DFT results

## zinc-blende gallium(III) arsenide (F-43m), Ta_i, charge +1, spin 1, about C3v symmetry
r2SCAN on HSE06 geometries results
total spin population on the As atoms: 0.53 electrons
total spin population on the Ga atoms: 0.25 electrons
total spin population on the Ta atoms: 1.22 electrons